Simulation summary

MgSeO3·H2O (#31) by r²SCAN+rVV10 → E_f -1.54 eV per atom
Be2ScF7 (#5) by PBE0 → E_f -3.71 eV per atom